First-principles data

crystal & case & functional & remark & result \\
\hline
isolated neutral C–S atom pair & lowest-energy electronic solution found, vs. two non-interacting atoms & scalar-relativistic MP2 & not checked against measurements & V(r = 0.35 Å) 702.9 eV; V(r = 0.4 Å) 498.8 eV; V(r = 0.45 Å) 363.7 eV; V(r = 0.5 Å) 272.5 eV; V(r = 0.6 Å) 164.5 eV; V(r = 0.7 Å) 105.8 eV \\
isolated neutral Pd–Lu atom pair & lowest-energy electronic solution found, vs. two non-interacting atoms & scalar-relativistic Hartree-Fock & not checked against measurements & V(r = 0.8 Å) 625.5 eV; V(r = 0.9 Å) 368.1 eV; V(r = 1 Å) 221.2 eV; V(r = 1.1 Å) 135.8 eV; V(r = 1.2 Å) 84.40 eV; V(r = 1.3 Å) 52.59 eV \\
isolated neutral Ir–Hg atom pair & lowest-energy electronic solution found, vs. two non-interacting atoms & scalar-relativistic MP2 & not checked against measurements; lacks spin-orbit coupling, which matters here & V(r = 1.2 Å) 144.2 eV; V(r = 1.4 Å) 61.10 eV; V(r = 1.5 Å) 39.54 eV; V(r = 1.6 Å) 25.29 eV; V(r = 1.8 Å) 9.880 eV; V(r = 2.2 Å) 0.757 eV \\
isolated neutral Fe–Kr atom pair & lowest-energy electronic solution found, vs. two non-interacting atoms & scalar-relativistic r²SCAN & not checked against measurements & V(r = 1.2 Å) 46.94 eV; V(r = 1.3 Å) 30.83 eV; V(r = 1.4 Å) 20.37 eV; V(r = 1.5 Å) 13.55 eV; V(r = 1.6 Å) 9.105 eV; V(r = 1.8 Å) 4.123 eV \\
isolated neutral B–Zr atom pair & lowest-energy electronic solution found, vs. two non-interacting atoms & scalar-relativistic CCSD(T) & not checked against measurements & V(r = 1.5 Å) 0.913 eV; V(r = 1.6 Å) -0.572 eV; V(r = 1.8 Å) -1.807 eV \\
an isolated pair of neutral Hf atoms & lowest electronic state found, relative to the separate atoms & scalar-relativistic ωB97M-V & not checked against measurements & V(r = 0.9 Å) 431.8 eV; V(r = 1 Å) 256.4 eV \\
an isolated pair of neutral Ge and W atoms & lowest electronic state found, relative to the separate atoms & scalar-relativistic MP2 & not checked against measurements; lacks spin-orbit coupling, which matters here & V(r = 1.8 Å) 1.745 eV; V(r = 2 Å) -1.721 eV; V(r = 2.2 Å) -2.954 eV \\
isolated neutral Sc–Ga atom pair & lowest-energy electronic solution found, vs. two non-interacting atoms & scalar-relativistic r²SCAN & not checked against measurements & V(r = 0.2 Å) 11858.1 eV; V(r = 0.25 Å) 7214.0 eV; V(r = 0.3 Å) 4659.7 eV; V(r = 0.35 Å) 3181.9 eV; V(r = 0.4 Å) 2274.6 eV; V(r = 0.45 Å) 1643.0 eV \\
isolated neutral Rh–Re atom pair & lowest-energy electronic solution found, vs. two non-interacting atoms & scalar-relativistic ωB97M-V & not checked against measurements & V(r = 0.9 Å) 391.3 eV; V(r = 1 Å) 233.5 eV \\
isolated neutral Fe–Ga atom pair & lowest-energy electronic solution found, vs. two non-interacting atoms & scalar-relativistic ωB97M-V & not checked against measurements & V(r = 1.2 Å) 37.76 eV; V(r = 1.3 Å) 23.78 eV; V(r = 1.4 Å) 15.06 eV; V(r = 1.5 Å) 9.505 eV; V(r = 1.6 Å) 5.805 eV; V(r = 1.8 Å) 1.772 eV \\
isolated neutral Rb–Ir atom pair & lowest-energy electronic solution found, vs. two non-interacting atoms & scalar-relativistic CCSD(T) & not checked against measurements; lacks spin-orbit coupling, which matters here & V(r = 1.1 Å) 143.1 eV; V(r = 1.2 Å) 89.82 eV; V(r = 1.3 Å) 56.48 eV; V(r = 1.4 Å) 35.25 eV; V(r = 1.5 Å) 21.63 eV; V(r = 1.6 Å) 12.92 eV \\
isolated neutral V–Cd atom pair & lowest-energy electronic solution found, vs. two non-interacting atoms & scalar-relativistic Hartree-Fock & not checked against measurements & V(r = 0.25 Å) 11266.1 eV; V(r = 0.3 Å) 7297.3 eV; V(r = 0.35 Å) 4909.7 eV; V(r = 0.4 Å) 3433.6 eV; V(r = 0.45 Å) 2476.5 eV; V(r = 0.5 Å) 1837.7 eV \\
isolated neutral Cd–W atom pair & lowest-energy electronic solution found, vs. two non-interacting atoms & scalar-relativistic CCSD(T) & not checked against measurements & V(r = 0.45 Å) 5476.2 eV; V(r = 0.9 Å) 424.0 eV; V(r = 1 Å) 263.1 eV \\
an isolated pair of neutral O and Re atoms & lowest electronic state found, relative to the separate atoms & scalar-relativistic r²SCAN & not checked against measurements; lacks spin-orbit coupling, which matters here & V(r = 0.8 Å) 145.1 eV; V(r = 0.9 Å) 80.72 eV; V(r = 1 Å) 44.22 eV; V(r = 1.1 Å) 22.24 eV; V(r = 1.2 Å) 9.124 eV; V(r = 1.3 Å) 1.466 eV \\
isolated neutral V–Sr atom pair & lowest-energy electronic solution found, vs. two non-interacting atoms & scalar-relativistic CCSD(T) & not checked against measurements; less sure, as one determinant describes the pair poorly & V(r = 1.3 Å) 35.56 eV; V(r = 1.8 Å) 4.842 eV; V(r = 2 Å) 2.382 eV; V(r = 2.2 Å) 1.311 eV; V(r = 2.6 Å) 0.593 eV \\
isolated neutral La–Hg atom pair & lowest-energy electronic solution found, vs. two non-interacting atoms & scalar-relativistic Hartree-Fock & not checked against measurements & V(r = 1.5 Å) 48.36 eV; V(r = 1.6 Å) 33.91 eV; V(r = 1.8 Å) 17.33 eV; V(r = 2 Å) 9.176 eV; V(r = 2.2 Å) 4.894 eV; V(r = 2.4 Å) 2.568 eV \\
isolated neutral P–Rb atom pair & lowest-energy electronic solution found, vs. two non-interacting atoms & scalar-relativistic LDA & not checked against measurements & V(r = 1.1 Å) 76.33 eV; V(r = 1.2 Å) 50.21 eV; V(r = 1.3 Å) 32.80 eV; V(r = 1.4 Å) 21.34 eV; V(r = 1.5 Å) 13.84 eV; V(r = 1.6 Å) 8.935 eV \\
an isolated pair of neutral Mg and Ta atoms & lowest electronic state found, relative to the separate atoms & scalar-relativistic ωB97M-V & not checked against measurements; lacks spin-orbit coupling, which matters here & V(r = 0.9 Å) 162.4 eV; V(r = 1 Å) 108.5 eV; V(r = 1.1 Å) 72.09 eV; V(r = 1.2 Å) 48.18 eV; V(r = 1.3 Å) 32.75 eV; V(r = 1.4 Å) 22.55 eV \\
isolated neutral Na–Ba atom pair & lowest-energy electronic solution found, vs. two non-interacting atoms & scalar-relativistic LDA & not checked against measurements & V(r = 3 Å) -0.050 eV; V(r = 3.25 Å) -0.322 eV; V(r = 3.5 Å) -0.451 eV \\
isolated neutral N–Rh atom pair & lowest-energy electronic solution found, vs. two non-interacting atoms & scalar-relativistic CCSD(T) & not checked against measurements & V(r = 0.15 Å) 10328.7 eV; V(r = 0.2 Å) 6072.1 eV; V(r = 0.25 Å) 3807.9 eV; V(r = 0.3 Å) 2484.6 eV; V(r = 0.35 Å) 1686.9 eV; V(r = 0.4 Å) 1189.6 eV \\
an isolated pair of neutral Fe and Br atoms & lowest electronic state found, relative to the separate atoms & scalar-relativistic ωB97M-V & not checked against measurements & V(r = 0.25 Å) 9429.9 eV; V(r = 0.3 Å) 6200.5 eV; V(r = 0.35 Å) 4189.0 eV; V(r = 0.4 Å) 2845.0 eV; V(r = 0.45 Å) 2004.1 eV; V(r = 0.5 Å) 1461.7 eV \\
isolated neutral Sc–Mn atom pair & lowest-energy electronic solution found, vs. two non-interacting atoms & scalar-relativistic MP2 & not checked against measurements & V(r = 0.6 Å) 528.9 eV; V(r = 0.7 Å) 282.7 eV; V(r = 0.8 Å) 157.8 eV; V(r = 0.9 Å) 90.83 eV; V(r = 1 Å) 52.33 eV \\
isolated neutral Sr–I atom pair & lowest-energy electronic solution found, vs. two non-interacting atoms & scalar-relativistic MP2 & not checked against measurements & V(r = 1.5 Å) 45.47 eV; V(r = 1.6 Å) 32.28 eV; V(r = 1.8 Å) 15.58 eV; V(r = 2 Å) 6.365 eV; V(r = 2.2 Å) 1.348 eV; V(r = 2.4 Å) -1.301 eV \\
isolated neutral Ar–Hf atom pair & lowest-energy electronic solution found, vs. two non-interacting atoms & scalar-relativistic PBE0 & not checked against measurements; lacks spin-orbit coupling, which matters here & V(r = 1.6 Å) 14.18 eV; V(r = 1.8 Å) 6.708 eV; V(r = 2 Å) 3.230 eV; V(r = 2.2 Å) 1.626 eV; V(r = 2.4 Å) 0.861 eV; V(r = 2.6 Å) 0.504 eV \\